{"formula": "MgAlO(PO4)", "sg": "P2_1/c, #14", "xc": "r2SCAN shifted to the HSE06 gap", "photon energy hν at the 1 per micron onset of direct absorption [eV]": 7.78, "theoretical E_onset − Eg [eV]": 0.81, "photon energy hν at the 10 per micron onset of direct absorption [eV]": 8.72, "direct optical absorption coefficient α at λ = 589 nm [per μm]": 0.00, "ideal solar cell efficiency η (thickness L = 0.5 μm, direct absorption) [%]": 0.0}
{"formula": "LiCaBrCl2", "sg": "P21/m", "xc": "r2SCAN+rVV10 shifted to the HSE06 gap", "photon energy hν at the 1 per micron onset of direct absorption [eV]": 6.59, "theoretical E_onset − Eg [eV]": 0.18, "photon energy hν at the 10 per micron onset of direct absorption [eV]": 6.82, "direct optical absorption coefficient α at λ = 589 nm [per μm]": 0.00, "ideal solar cell efficiency η (thickness L = 0.5 μm, direct absorption) [%]": 0.0}
{"formula": "C5H5NO5S", "sg": "P2_12_12_1, #19", "xc": "r2SCAN+rVV10 shifted to the HSE06 gap", "photon energy hν at the 1 per micron onset of direct absorption [eV]": 6.38, "theoretical E_onset − Eg [eV]": 0.13, "photon energy hν at the 10 per micron onset of direct absorption [eV]": 7.03, "direct optical absorption coefficient α at λ = 589 nm [per μm]": 0.00, "ideal solar cell efficiency η (thickness L = 0.5 μm, direct absorption) [%]": 0.0}
{"formula": "PaO2F", "sg": "P3m1, #156", "xc": "r2SCAN shifted to the HSE06 gap", "photon energy hν at the 1 per micron onset of direct absorption [eV]": 5.12, "theoretical E_onset − Eg [eV]": 0.37, "photon energy hν at the 10 per micron onset of direct absorption [eV]": 5.21, "direct optical absorption coefficient α at λ = 589 nm [per μm]": 0.00, "ideal solar cell efficiency η (thickness L = 0.5 μm, direct absorption) [%]": 0.0}
{"formula": "TlFe(SO4)2", "sg": "R-3", "xc": "r2SCAN+U shifted to the HSE06 gap", "photon energy hν at the 1 per micron onset of direct absorption [eV]": 3.25, "theoretical E_onset − Eg [eV]": 0.04, "photon energy hν at the 10 per micron onset of direct absorption [eV]": 3.68, "direct optical absorption coefficient α at λ = 589 nm [per μm]": 0.00, "ideal solar cell efficiency η (thickness L = 0.5 μm, direct absorption) [%]": 2.5}
{"formula": "Mg3MnH7", "sg": "P63/mmc", "xc": "r2SCAN shifted to the HSE06 gap", "photon energy hν at the 1 per micron onset of direct absorption [eV]": 3.64, "theoretical E_onset − Eg [eV]": 0.19, "photon energy hν at the 10 per micron onset of direct absorption [eV]": 4.01, "direct optical absorption coefficient α at λ = 589 nm [per μm]": 0.00, "ideal solar cell efficiency η (thickness L = 0.5 μm, direct absorption) [%]": 0.8}
{"formula": "Hg2OCl", "sg": "C2/c, #15", "xc": "r2SCAN shifted to the HSE06 gap", "photon energy hν at the 1 per micron onset of direct absorption [eV]": 2.89, "theoretical E_onset − Eg [eV]": 0.11, "photon energy hν at the 10 per micron onset of direct absorption [eV]": 2.91, "direct optical absorption coefficient α at λ = 589 nm [per μm]": 0.00, "ideal solar cell efficiency η (thickness L = 0.5 μm, direct absorption) [%]": 5.7}
{"formula": "Cs2SnS4", "sg": "C2/m", "xc": "r2SCAN+rVV10 shifted to the HSE06 gap", "photon energy hν at the 1 per micron onset of direct absorption [eV]": 3.19, "theoretical E_onset − Eg [eV]": 0.22, "photon energy hν at the 10 per micron onset of direct absorption [eV]": 3.85, "direct optical absorption coefficient α at λ = 589 nm [per μm]": 0.00, "ideal solar cell efficiency η (thickness L = 0.5 μm, direct absorption) [%]": 2.7}
{"formula": "C5H5N9", "sg": "P-1, #2", "xc": "r2SCAN+rVV10 shifted to the HSE06 gap", "photon energy hν at the 1 per micron onset of direct absorption [eV]": 3.78, "theoretical E_onset − Eg [eV]": 0.03, "photon energy hν at the 10 per micron onset of direct absorption [eV]": 3.79, "direct optical absorption coefficient α at λ = 589 nm [per μm]": 0.00, "ideal solar cell efficiency η (thickness L = 0.5 μm, direct absorption) [%]": 0.3}
{"formula": "C14H12Fe2N2O6", "sg": "P2_1/c, #14", "xc": "r2SCAN+rVV10 shifted to the HSE06 gap", "photon energy hν at the 1 per micron onset of direct absorption [eV]": 3.57, "theoretical E_onset − Eg [eV]": 0.04, "photon energy hν at the 10 per micron onset of direct absorption [eV]": 3.60, "direct optical absorption coefficient α at λ = 589 nm [per μm]": 0.00, "ideal solar cell efficiency η (thickness L = 0.5 μm, direct absorption) [%]": 0.9}
{"formula": "K3WOS3Cl", "sg": "Pca2_1, #29", "xc": "r2SCAN+rVV10 shifted to the HSE06 gap", "photon energy hν at the 1 per micron onset of direct absorption [eV]": 3.51, "theoretical E_onset − Eg [eV]": 0.10, "photon energy hν at the 10 per micron onset of direct absorption [eV]": 3.65, "direct optical absorption coefficient α at λ = 589 nm [per μm]": 0.00, "ideal solar cell efficiency η (thickness L = 0.5 μm, direct absorption) [%]": 1.3}
{"formula": "C8H11N5O3", "sg": "P-1, #2", "xc": "r2SCAN+rVV10 shifted to the HSE06 gap", "photon energy hν at the 1 per micron onset of direct absorption [eV]": 4.29, "theoretical E_onset − Eg [eV]": 0.08, "photon energy hν at the 10 per micron onset of direct absorption [eV]": 4.38, "direct optical absorption coefficient α at λ = 589 nm [per μm]": 0.00, "ideal solar cell efficiency η (thickness L = 0.5 μm, direct absorption) [%]": 0.0}
{"formula": "CsLiGd2S4", "sg": "Cmcm, #63", "xc": "r2SCAN+rVV10 shifted to the HSE06 gap", "photon energy hν at the 1 per micron onset of direct absorption [eV]": 3.23, "theoretical E_onset − Eg [eV]": 0.42, "photon energy hν at the 10 per micron onset of direct absorption [eV]": 3.74, "direct optical absorption coefficient α at λ = 589 nm [per μm]": 0.00, "ideal solar cell efficiency η (thickness L = 0.5 μm, direct absorption) [%]": 2.6}
{"formula": "Cu2ZnO3", "sg": "Pmmn, #59", "xc": "r2SCAN shifted to the HSE06 gap", "photon energy hν at the 1 per micron onset of direct absorption [eV]": 3.68, "theoretical E_onset − Eg [eV]": 0.35, "photon energy hν at the 10 per micron onset of direct absorption [eV]": 3.77, "direct optical absorption coefficient α at λ = 589 nm [per μm]": 0.00, "ideal solar cell efficiency η (thickness L = 0.5 μm, direct absorption) [%]": 0.6}
{"formula": "K2YbI4", "sg": "I4/mmm, #139", "xc": "r2SCAN+rVV10 shifted to the HSE06 gap", "photon energy hν at the 1 per micron onset of direct absorption [eV]": 3.10, "theoretical E_onset − Eg [eV]": 0.04, "photon energy hν at the 10 per micron onset of direct absorption [eV]": 3.98, "direct optical absorption coefficient α at λ = 589 nm [per μm]": 0.00, "ideal solar cell efficiency η (thickness L = 0.5 μm, direct absorption) [%]": 3.4}
{"formula": "BaLaAuO3", "sg": "Cmcm, #63", "xc": "r2SCAN shifted to the HSE06 gap", "photon energy hν at the 1 per micron onset of direct absorption [eV]": 3.79, "theoretical E_onset − Eg [eV]": 0.27, "photon energy hν at the 10 per micron onset of direct absorption [eV]": 4.29, "direct optical absorption coefficient α at λ = 589 nm [per μm]": 0.00, "ideal solar cell efficiency η (thickness L = 0.5 μm, direct absorption) [%]": 0.3}
{"formula": "PbIn2SnCl6", "sg": "R3, #146", "xc": "r2SCAN shifted to the HSE06 gap with spin–orbit coupling", "photon energy hν at the 1 per micron onset of direct absorption [eV]": 3.19, "theoretical E_onset − Eg [eV]": 0.17, "photon energy hν at the 10 per micron onset of direct absorption [eV]": 3.23, "direct optical absorption coefficient α at λ = 589 nm [per μm]": 0.00, "ideal solar cell efficiency η (thickness L = 0.5 μm, direct absorption) [%]": 2.7}
{"formula": "NaBiPd2F8", "sg": "I422, #97", "xc": "r2SCAN shifted to the HSE06 gap", "photon energy hν at the 1 per micron onset of direct absorption [eV]": 3.37, "theoretical E_onset − Eg [eV]": 0.16, "photon energy hν at the 10 per micron onset of direct absorption [eV]": 4.16, "direct optical absorption coefficient α at λ = 589 nm [per μm]": 0.00, "ideal solar cell efficiency η (thickness L = 0.5 μm, direct absorption) [%]": 1.9}
{"formula": "C17H16F2O2", "sg": "P-1, #2", "xc": "r2SCAN+rVV10 shifted to the HSE06 gap", "photon energy hν at the 1 per micron onset of direct absorption [eV]": 4.56, "theoretical E_onset − Eg [eV]": 0.07, "photon energy hν at the 10 per micron onset of direct absorption [eV]": 4.64, "direct optical absorption coefficient α at λ = 589 nm [per μm]": 0.00, "ideal solar cell efficiency η (thickness L = 0.5 μm, direct absorption) [%]": 0.0}
{"formula": "LiTbS2", "sg": "R-3m", "xc": "r2SCAN shifted to the HSE06 gap", "remark": "4f levels left out", "photon energy hν at the 1 per micron onset of direct absorption [eV]": 3.87, "theoretical E_onset − Eg [eV]": 1.07, "photon energy hν at the 10 per micron onset of direct absorption [eV]": 3.91, "direct optical absorption coefficient α at λ = 589 nm [per μm]": 0.00, "ideal solar cell efficiency η (thickness L = 0.5 μm, direct absorption) [%]": 0.1}
{"formula": "K2SrHgCl6", "sg": "R3", "xc": "r2SCAN+rVV10 shifted to the HSE06 gap", "photon energy hν at the 1 per micron onset of direct absorption [eV]": 4.53, "theoretical E_onset − Eg [eV]": 0.26, "photon energy hν at the 10 per micron onset of direct absorption [eV]": 5.03, "direct optical absorption coefficient α at λ = 589 nm [per μm]": 0.00, "ideal solar cell efficiency η (thickness L = 0.5 μm, direct absorption) [%]": 0.0}
{"formula": "BSe", "sg": "Fmm2, #42", "xc": "r2SCAN+rVV10 shifted to the HSE06 gap", "photon energy hν at the 1 per micron onset of direct absorption [eV]": 4.00, "theoretical E_onset − Eg [eV]": 1.29, "photon energy hν at the 10 per micron onset of direct absorption [eV]": 4.31, "direct optical absorption coefficient α at λ = 589 nm [per μm]": 0.00, "ideal solar cell efficiency η (thickness L = 0.5 μm, direct absorption) [%]": 0.0}
{"formula": "BaSiS3", "sg": "C2/c", "xc": "r2SCAN+rVV10 shifted to the HSE06 gap", "photon energy hν at the 1 per micron onset of direct absorption [eV]": 4.11, "theoretical E_onset − Eg [eV]": 0.27, "photon energy hν at the 10 per micron onset of direct absorption [eV]": 4.59, "direct optical absorption coefficient α at λ = 589 nm [per μm]": 0.00, "ideal solar cell efficiency η (thickness L = 0.5 μm, direct absorption) [%]": 0.0}
{"formula": "CaAtCl", "sg": "C2/m, #12", "xc": "r2SCAN+rVV10 shifted to the HSE06 gap", "photon energy hν at the 1 per micron onset of direct absorption [eV]": 4.61, "theoretical E_onset − Eg [eV]": 0.18, "photon energy hν at the 10 per micron onset of direct absorption [eV]": 4.93, "direct optical absorption coefficient α at λ = 589 nm [per μm]": 0.00, "ideal solar cell efficiency η (thickness L = 0.5 μm, direct absorption) [%]": 0.0}
{"formula": "Ga2PaBr6", "sg": "R-3, #148", "xc": "r2SCAN+rVV10 shifted to the HSE06 gap", "photon energy hν at the 1 per micron onset of direct absorption [eV]": 4.10, "theoretical E_onset − Eg [eV]": 1.01, "photon energy hν at the 10 per micron onset of direct absorption [eV]": 5.33, "direct optical absorption coefficient α at λ = 589 nm [per μm]": 0.00, "ideal solar cell efficiency η (thickness L = 0.5 μm, direct absorption) [%]": 0.4}
{"formula": "Rb4ZrS4", "sg": "P4_2/nmc, #137", "xc": "r2SCAN+rVV10 shifted to the HSE06 gap", "photon energy hν at the 1 per micron onset of direct absorption [eV]": 4.34, "theoretical E_onset − Eg [eV]": 0.19, "photon energy hν at the 10 per micron onset of direct absorption [eV]": 4.45, "direct optical absorption coefficient α at λ = 589 nm [per μm]": 0.00, "ideal solar cell efficiency η (thickness L = 0.5 μm, direct absorption) [%]": 0.0}
{"formula": "Fr2RuO2F4", "sg": "C2/m, #12", "xc": "r2SCAN shifted to the HSE06 gap", "photon energy hν at the 1 per micron onset of direct absorption [eV]": 3.20, "theoretical E_onset − Eg [eV]": 0.14, "photon energy hν at the 10 per micron onset of direct absorption [eV]": 5.01, "direct optical absorption coefficient α at λ = 589 nm [per μm]": 0.00, "ideal solar cell efficiency η (thickness L = 0.5 μm, direct absorption) [%]": 1.3}
{"formula": "cascandite (CaScSi3O8(OH))", "xc": "r2SCAN shifted to the HSE06 gap", "photon energy hν at the 1 per micron onset of direct absorption [eV]": 7.23, "theoretical E_onset − Eg [eV]": 0.04, "photon energy hν at the 10 per micron onset of direct absorption [eV]": 7.33, "direct optical absorption coefficient α at λ = 589 nm [per μm]": 0.00, "ideal solar cell efficiency η (thickness L = 0.5 μm, direct absorption) [%]": 0.0}
{"formula": "Na2PmYS4", "sg": "P2/m, #10", "xc": "r2SCAN shifted to the HSE06 gap", "remark": "4f levels left out", "photon energy hν at the 1 per micron onset of direct absorption [eV]": 3.80, "theoretical E_onset − Eg [eV]": 0.65, "photon energy hν at the 10 per micron onset of direct absorption [eV]": 3.92, "direct optical absorption coefficient α at λ = 589 nm [per μm]": 0.00, "ideal solar cell efficiency η (thickness L = 0.5 μm, direct absorption) [%]": 0.6}
{"formula": "ZnN2F2", "sg": "P-3m1, #164", "xc": "r2SCAN+rVV10 shifted to the HSE06 gap", "photon energy hν at the 1 per micron onset of direct absorption [eV]": 7.74, "theoretical E_onset − Eg [eV]": 0.34, "photon energy hν at the 10 per micron onset of direct absorption [eV]": 8.44, "direct optical absorption coefficient α at λ = 589 nm [per μm]": 0.00, "ideal solar cell efficiency η (thickness L = 0.5 μm, direct absorption) [%]": 0.0}
{"formula": "zircon-type SmAsO4", "xc": "r2SCAN shifted to the HSE06 gap", "remark": "4f levels left out", "photon energy hν at the 1 per micron onset of direct absorption [eV]": 6.39, "theoretical E_onset − Eg [eV]": 0.31, "photon energy hν at the 10 per micron onset of direct absorption [eV]": 7.19, "direct optical absorption coefficient α at λ = 589 nm [per μm]": 0.00, "ideal solar cell efficiency η (thickness L = 0.5 μm, direct absorption) [%]": 0.0}
{"formula": "Ca2GaRhO5", "sg": "Cmc2_1, #36", "xc": "r2SCAN shifted to the HSE06 gap", "photon energy hν at the 1 per micron onset of direct absorption [eV]": 3.46, "theoretical E_onset − Eg [eV]": 0.14, "photon energy hν at the 10 per micron onset of direct absorption [eV]": 3.74, "direct optical absorption coefficient α at λ = 589 nm [per μm]": 0.00, "ideal solar cell efficiency η (thickness L = 0.5 μm, direct absorption) [%]": 1.5}